Computed values

C15 NbCr2 in Fd-3m, Ir substituting for Nb, 1 in 8
functional: r²SCAN
DOS near E$_F$ (about ±0.4 eV): 1.028 states/eV per atom

Zr$_2$ScN$_3$, thin film exposing the (10$\bar{1}$0) face, thickness ≈ 11 Å, indexed as {211} in the underlying cubic cell, O substituted for the outermost N
functional: GGA-PBEsol
theoretical band-gap energy: 0.0 eV

SnCu$_4$Mg in #216, Sn-site Sb, sublattice concentration 1/4
functional: GGA-PBEsol
energy of substitution: 0.3 eV

Sc$_2$Sb$_2$SeS in #99
functional: r²SCAN
ScSbS–ScSbSe mixing energy (P4/nmm endmembers as reference): 8.564 meV/atom

Mn4NiPd5Cu2 in I4/mmm
functional: MACE-MPA-0 (machine-learned potential)
remark: doubtful: the cell and its end members may not have kept one structure
Mn$_2$Pd$_3$Cu–Mn$_2$Ni$_3$Cu mixing energy (P4/mmm endmembers as reference): 28.48 meV/atom

FeSi2 in Cmce, Be substituting for Si (site 1 of 2), 6.25% Be
functional: r²SCAN
net spin magnetic moment per cell: 2 μ_B
largest atomic spin magnetic moment: 1.267 μ_B

Heusler MnCo2Si in Fm-3m, Ir substituting for Co, 1 in 16
functional: PET-OMat-S (machine-learned potential)
energy of substitution: 0.1 eV

HfNbWC3 in P3m1, (11-20) surface, 7.9 Å film
functional: vdW-DF2
theoretical band-gap energy: 0.0 eV

PtNiF$_6$ in #148, neutral missing Ni atom, 32-atom simulation cell
functional: BLYP
theoretical largest energy gap near the Fermi level: 0.898 eV
theoretical energy gap between occupied and unoccupied states: 0.000 eV

Sc$_6$CN$_2$, thin film exposing the (100) face, ca. 14 Å thick, in the ordered crystal's own setting, outermost Sc sites occupied by Al
functional: GGA-PBEsol
theoretical band-gap energy: 0.0 eV

SrZnF4 in C2/c, Lu substituting for Sr, 1 in 4
functional: GGA-PBEsol
lattice parameter a: 7.935 Å
b lattice parameter: 11.40 Å
c-axis length: 5.514 Å
avg. dopant–NN distance (8 neighbors): 2.243 Å
volume change per atom: -3.367 %

Ir$_3$Cr in #221, Cr-site Ag, sublattice concentration 1/8
functional: PBEsol+DMFT
largest long-lived d-shell local moment in the paramagnetic state: 1.349 μ_B
largest instantaneous d-shell magnetic moment: 2.392 μ_B

Fe$_5$B$_2$ in #65, (100) face, 7.2 Å slab
functional: GGA-PBEsol
electron work function: 4.5 eV

Zn$_5$La$_4$Ca in #123, (110) face, 10.4 Å slab
functional: BLYP
remark: doubtful: it includes the strain energy of another functional's geometry
surface energy γ: 0.7 J/m²

La2SiO5 in P21/c, Bi substituting for Si, 1 in 4
functional: GGA-PBEsol
theoretical largest energy gap near the Fermi level: 2.836 eV
theoretical energy gap between occupied and unoccupied states: 0.456 eV
experiment: La2SiO5 (P21/c): optical gap = 4.94 eV (undoped, indirect Tauc plot, diffuse reflectance)

ZrTiAg in P4/nmm, (110) surface, 9.8 Å film
functional: r²SCAN
surface energy γ: 1.8 J/m²